| Compound | Symmetry | System | Method | Remark | Result |
|---|---|---|---|---|---|
| a-Ru65Zr35 | - | amorphized by a melt-quench cycle | r2SCAN on PBEsol geometries | a learned potential made the glass | approximate fraction of the projected DOS at the Fermi energy on Ru atoms 83 %; approximate fraction of the projected DOS at the Fermi energy on Zr atoms 17 % |
| Al2 Cu1 | #140 | random distribution of Ti on the Al sublattice, 11.9 defects per 100 lattice sites, i.e. 18% of the Al sublattice | r2SCAN on PBEsol geometries | - | approximate relative contribution of copper to the PDOS at EF 29 %; approximate relative contribution of aluminum to the PDOS at EF 15 %; approximate relative contribution of titanium to the PDOS at EF 56 % |
| Ru | P63/mmc | randomly placed Ag atoms on Ru sites, 12.0 per 100 lattice sites | r2SCAN on PBEsol geometries | - | approximate relative contribution of ruthenium to the PDOS at EF 95 %; approximate relative contribution of silver to the PDOS at EF 5 % |
| amorphous Ru54Ta36C10 | - | melt-quenched | r2SCAN on PBEsol geometries | a learned potential made the glass | approximate fraction of the projected DOS at the Fermi energy on Ru atoms 69 %; approximate fraction of the projected DOS at the Fermi energy on Ta atoms 30 %; approximate fraction of the projected DOS at the Fermi energy on C atoms 1 % |